Calculated properties

With rev-vdW-DF2, we obtain for substitutional Ru on the Mo site next to S vacancy in freestanding 2H-MoS$_{2}$ monolayer (remark: such values missed their lab check) an E(+1/0) - E$_{VBM}$ of 0.22 eV, an E$_{CBM}$ - E(+1/0) of 1.50 eV, an ε(+1/0) vs. vacuum of -5.94 eV, an E(0/-1) - E$_{VBM}$ of 1.62 eV, an E$_{CBM}$ - E(0/-1) of 0.11 eV and an ε(0/-1) vs. vacuum of -4.54 eV.

Calculations on Se on N's site in β-Si3N4 in P63/m (on the 2c site with 3 Si neighbours at a mean 1.73 Å) with r2SCAN with HSE06 band edges (remark: the host's gap may be too narrow; this method missed its lab check) yield an E(+2/+1) - E$_{VBM}$ of 0.53 eV, an E$_{CBM}$ - E(+2/+1) of 5.24 eV, an E(+1/-1) - E$_{VBM}$ of 3.79 eV and an E$_{CBM}$ - E(+1/-1) of 1.97 eV.

With r2SCAN meta-GGA, we obtain for Fe replacing In (Fe$_{\mathrm{In}}$) in bixbyite indium(III) oxide (on the In site with 6 O neighbours at a mean 2.19 Å, net spin 4 μB at charge +1 and 5 μB at charge 0) (remark: this method missed its lab check) an E(+1/0) - E$_{VBM}$ of 0.68 eV and an E$_{CBM}$ - E(+1/0) of 0.99 eV.

With DD-RSH-CAM, we obtain for Na replacing Ta (Na$_{\mathrm{Ta}}$) in B-tantala an E(+2/0) - E$_{VBM}$ of 1.94 eV, an E$_{CBM}$ - E(+2/0) of 3.71 eV, an E(0/-1) - E$_{VBM}$ of 2.26 eV, an E$_{CBM}$ - E(0/-1) of 3.40 eV, an E(-3/-4) - E$_{VBM}$ of 2.64 eV and an E$_{CBM}$ - E(-3/-4) of 3.02 eV.

Calculations on Ti replacing Hf (Ti$_{\mathrm{Hf}}$) in HZO in P$\bar{1}$ (an ordered alloy) with DD-RSH-CAM (remark: less sure for a partly filled d or f shell; this method missed its lab check) yield an E(0/-1) - E$_{VBM}$ of 4.12 eV, an E$_{CBM}$ - E(0/-1) of 2.40 eV, an E(-1/-2) - E$_{VBM}$ of 5.88 eV and an E$_{CBM}$ - E(-1/-2) of 0.63 eV.

With rev-vdW-DF2, we obtain for an adatom of Fe on free-standing monolayer phosphorene (remark: the same atoms are lower as another defect; such values missed their lab check) an E(+1/0) - E$_{VBM}$ of -0.35 eV, an E$_{CBM}$ - E(+1/0) of 1.13 eV and an ε(+1/0) vs. vacuum of -5.50 eV.

With DD-RSH-CAM, we obtain for interstitial Au in rutile TiO2 in P42/mnm (remark: a lower state may be missing; spin-orbit coupling matters here, and is left out; less sure for a partly filled d or f shell; a charge may not be stable; this method missed its lab check) an E(+3/+2) - E$_{VBM}$ of 2.21 eV, an E$_{CBM}$ - E(+3/+2) of 1.87 eV, an E(+2/+1) - E$_{VBM}$ of 2.26 eV and an E$_{CBM}$ - E(+2/+1) of 1.82 eV.

With r2SCAN meta-GGA, we obtain for an extra gallium atom in CH$_{2}$-bridged organosilicate glass (SiCOH) with a CH$_{2}$ bridge fraction of 0.25 (mean over cells' lowest sites) (remark: not checked against measurements; the glass is a bond-switching model; inside a band) an E(+3/+1) - E$_{VBM}$ of -0.31 eV.

Calculations on B on C's site in 4H-SiC in P63mc (in its lowest form at each charge) with DD-r2SCAN (remark: not checked against measurements) yield an E(+1/0) - E$_{VBM}$ of 0.32 eV, a pressure coefficient of the (+1/0) transition level relative to the valence band maximum of 1 meV/GPa and a pressure coefficient of the (+1/0) transition level relative to the conduction band, as depth below the CBM of 2 meV/GPa.

Calculations on Re on Al's site in wurtzite AlN in P63mc with r2SCAN with HSE06 band edges (remark: spin-orbit coupling matters here, and is left out; less sure for a partly filled d or f shell; an unsure finite-size correction; the host's gap may be too narrow) yield an E(+3/+2) - E$_{VBM}$ of 0.69 eV and an E$_{CBM}$ - E(+3/+2) of 4.91 eV.

With r2SCAN with HSE06 band edges, we obtain for Mn at an interstitial site (Mn$_{\mathrm{i}}$) in monoclinic hafnia (remark: a lower state may be missing; less sure for a partly filled d or f shell; an unsure finite-size correction; the host's gap may be too narrow) an E(+3/+2) - E$_{VBM}$ of 2.17 eV and an E$_{CBM}$ - E(+3/+2) of 3.51 eV.

Calculations on an extra Na atom in organosilicate glass (SiCOH) with two methyl groups to three Si (mean over cells' lowest sites) with r2SCAN+rVV10 on r2SCAN geometries (remark: not checked against measurements; the glass is a bond-switching model; charge or spin leaves the guest in some cells) yield an E(+1/0) - E$_{VBM}$ of 5.40 eV.

With r2SCAN meta-GGA, we obtain for a vacancy of Ge in zinc-blende SiGe in F-43m (an ordered alloy, net spin 0 μB at charge 0 and 1 μB at charge -1) (remark: the same atoms are lower as another defect; the spin is unsure; this method missed its lab check) an E(0/-1) - E$_{VBM}$ of 0.34 eV and an E$_{CBM}$ - E(0/-1) of 0.43 eV.

With rev-vdW-DF2, we obtain for Mn-doped 2H-WSe$_{2}$ monolayer (free-standing) with Mn replacing W and a neighbouring adsorbed H atom (remark: the same atoms are lower as another defect; its spin or shape changed in this method; such values missed their lab check) an E(+1/0) - E$_{VBM}$ of 0.31 eV, an E$_{CBM}$ - E(+1/0) of 1.29 eV and an ε(+1/0) vs. vacuum of -5.01 eV.

Calculations on a freestanding buckled arsenene monolayer with one adsorbed H atom with rev-vdW-DF2 (remark: such values missed their lab check) yield an E(+1/0) - E$_{VBM}$ of 0.47 eV, an E$_{CBM}$ - E(+1/0) of 1.09 eV, an ε(+1/0) vs. vacuum of -5.02 eV, an E(0/-1) - E$_{VBM}$ of 1.23 eV, an E$_{CBM}$ - E(0/-1) of 0.33 eV and an ε(0/-1) vs. vacuum of -4.26 eV.

Calculations on an extra Mo atom in amorphous GeSe2 (mean over cells' lowest sites) with r2SCAN meta-GGA (remark: not checked against measurements; a learned potential made the glass; the guest binds to a flaw of the glass in some cells; inside a band) yield an E(+2/+1) - E$_{VBM}$ of -0.20 eV.

Calculations on La on Si's site in ZrSiO4 in I41/amd with r2SCAN with HSE06 band edges (remark: less sure for a partly filled d or f shell; an unsure finite-size correction; the host's gap may be too narrow; this method missed its lab check) yield an E(+3/+1) - E$_{VBM}$ of 0.80 eV and an E$_{CBM}$ - E(+3/+1) of 5.64 eV.

With DD-RSH-CAM, we obtain for Ru on Al's site in ScAl7N8 in Cm (an ordered alloy, on the 2a site with 4 N neighbours at a mean 1.91 Å) (remark: less sure for a partly filled d or f shell; the carriers may be the host's own; a charge may not be stable) an E(+3/+2) - E$_{VBM}$ of 0.43 eV and an E$_{CBM}$ - E(+3/+2) of 5.58 eV.

Calculations on free-standing hexagonal BN monolayer with one B atom replaced by Ga with dielectric-dependent range-separated hybrid r2SCAN (remark: such values missed their lab check) yield an E(0/-1) - E$_{VBM}$ of 5.60 eV and an ε(0/-1) vs. vacuum of -2.24 eV.

With r2SCAN+rVV10, we obtain for substitutional C at the S site in a freestanding 2H-WS$_{2}$ monolayer under a tensile biaxial strain of 4% (remark: such values missed their lab check) an E(0/-1) - E$_{VBM}$ of 1.02 eV, an E$_{CBM}$ - E(0/-1) of 0.00 eV and an ε(0/-1) vs. vacuum of -4.67 eV.

Calculations on Ru at an interstitial site (Ru$_{\mathrm{i}}$) in zinc-blende boron phosphide in F$\bar{4}$3m with DD-RSH-CAM (remark: a lower state may be missing; less sure for a partly filled d or f shell; this method missed its lab check) yield an E(+1/0) - E$_{VBM}$ of 0.64 eV, an E$_{CBM}$ - E(+1/0) of 1.31 eV, an E(0/-1) - E$_{VBM}$ of 1.72 eV and an E$_{CBM}$ - E(0/-1) of 0.23 eV.

Calculations on an adatom of Bi on free-standing monolayer 1T-SnS2 with r2SCAN+rVV10 + spin-orbit coupling (remark: such values missed their lab check) yield an E(+2/+1) - E$_{VBM}$ of 0.36 eV, an E$_{CBM}$ - E(+2/+1) of 1.59 eV and an ε(+2/+1) vs. vacuum of -6.75 eV.

With HSE06 hybrid DFT, we obtain for S replacing F (S$_{\mathrm{F}}$) in trigonal yttrium oxyfluoride (remark: the host's gap may be too narrow; not checked against measurements) an E(+1/-1) - E$_{VBM}$ of 2.47 eV and an E$_{CBM}$ - E(+1/-1) of 4.15 eV.

With dielectric-dependent range-separated hybrid r2SCAN, we obtain for a vacancy of S in free-standing monolayer 1T-PtS2 (remark: such values missed their lab check) an E(+1/0) - E$_{VBM}$ of 0.74 eV, an E$_{CBM}$ - E(+1/0) of 2.42 eV, an ε(+1/0) vs. vacuum of -6.52 eV, an E(0/-1) - E$_{VBM}$ of 2.35 eV, an E$_{CBM}$ - E(0/-1) of 0.81 eV and an ε(0/-1) vs. vacuum of -4.91 eV.

Calculations on Cl on P's site in In4AsP3 in P-43m (an ordered alloy) with DD-RSH-CAM yield an E(+2/0) - E$_{VBM}$ of 1.06 eV and an E$_{CBM}$ - E(+2/0) of 0.12 eV.

With HSE06 hybrid DFT, we obtain for Ag replacing Si (Ag$_{\mathrm{Si}}$) in α-quartz silicon dioxide (in its lowest form at each charge) (remark: not checked against measurements) an E(0/-1) - E$_{VBM}$ of 2.09 eV.

Calculations on Si replacing P (Si$_{\mathrm{P}}$) in indium(III) phosphide (net spin 1 μB at charge 0 and 0 μB at charge -1) with HSE06 hybrid DFT yield an E(0/-1) - E$_{VBM}$ of 0.19 eV and an E$_{CBM}$ - E(0/-1) of 1.16 eV. Experiment gives InP (F-43m) a defect level above the valence band of 31 meV (for Si, acceptor, approximate, deduced from luminescence) and a defect level above the valence band of 0.03 eV (for Si, acceptor).

With r2SCAN+rVV10, we obtain for Ti adatom on free-standing monolayer InSe (remark: such values missed their lab check) an E(+2/+1) - E$_{VBM}$ of 0.17 eV, an E$_{CBM}$ - E(+2/+1) of 1.90 eV, an ε(+2/+1) vs. vacuum of -6.10 eV, an E(+1/0) - E$_{VBM}$ of 0.96 eV, an E$_{CBM}$ - E(+1/0) of 1.11 eV and an ε(+1/0) vs. vacuum of -5.31 eV.

Calculations on Se_Sn point defect in suspended monolayer 1T-SnSe$_{2}$ with r2SCAN+rVV10 (remark: an unsure charge correction; such values missed their lab check) yield an E(+2/0) - E$_{VBM}$ of -0.37 eV, an E$_{CBM}$ - E(+2/0) of 1.48 eV and an ε(+2/0) vs. vacuum of -6.71 eV.

Calculations on interstitial Al in diamond cubic Si in Fd-3m (in its lowest form at each charge) with HSE06 hybrid DFT yield an E(+2/+1) - E$_{VBM}$ of 0.19 eV, a pressure coefficient of the (+2/+1) transition level relative to the valence band maximum of 1 meV/GPa and a pressure coefficient of the (+2/+1) transition level relative to the conduction band, as depth below the CBM of -19 meV/GPa. Experimentally, Si (Fd-3m) has a defect level above the valence band of 0.17 eV (for Al, interstitial Al, tetrahedral site, double donor (+/++), approximate, DLTS and EPR).

With DD-r2SCAN, we obtain for N replacing O adjacent to N replacing O (N$_{\mathrm{O}}$–N$_{\mathrm{O}}$) in hexagonal lanthana (in its lowest form at each charge) (remark: not checked against measurements) an E(+3/+2) - E$_{VBM}$ of 2.79 eV, a pressure coefficient of the (+3/+2) transition level relative to the valence band maximum of 10 meV/GPa and a pressure coefficient of the (+3/+2) transition level relative to the conduction band, as depth below the CBM of -7 meV/GPa.

With G0W0@r2SCAN + r2SCAN relaxation energies, we obtain for Cr replacing Sr (Cr$_{\mathrm{Sr}}$) in cubic perovskite STO (remark: less sure for a partly filled d or f shell; the host's gap is unsure; not converged with the cell's size; not checked against measurements) an E(+4/+3) - E$_{VBM}$ of 0.20 eV.